First-principles data

Task: estimate the r2SCAN meta-GGA result for ordered Ba0.75Sr0.25B2S4 (space group P422, tetragonal).
Answer: free path beyond which half of the heat is carried at 300 K by the Boltzmann equation in r2SCAN 18.8 nm, mean lattice thermal conductivity with one isotope of each element at 300 K by the Boltzmann equation in r2SCAN 7.69 W/(m K) and share of the heat-carrying phonons' scattering that is by four-phonon collisions at 300 K by the Boltzmann equation in r2SCAN 5 %

Task: estimate the r²SCAN+rVV10 result for titanium trisulphide (space group P21/m, monoclinic).
Answer: free path beyond which half of the heat is carried at 300 K by the Boltzmann equation in r2SCAN 32.8 nm, mean lattice thermal conductivity with one isotope of each element at 300 K by the Boltzmann equation in r2SCAN 8.57 W/(m K), share of the heat-carrying phonons' scattering that is by four-phonon collisions at 300 K by the Boltzmann equation in r2SCAN 11 % and lattice thermal conductivity in r2SCAN with dispersion forces at 300 K in the best direction 16.1 W/(m K)

Task: estimate the r²SCAN+rVV10 result for wurtzite magnesium selenide (space group P63mc, hexagonal).
Answer: free path beyond which half of the heat is carried at 300 K by the Boltzmann equation in r2SCAN 80.8 nm, mean lattice thermal conductivity with one isotope of each element at 300 K by the Boltzmann equation in r2SCAN 25.57 W/(m K), share of the heat-carrying phonons' scattering that is by four-phonon collisions at 300 K by the Boltzmann equation in r2SCAN 19 % and lattice thermal conductivity in its best direction at 300 K by the Boltzmann equation in r2SCAN 26.09 W/(m K)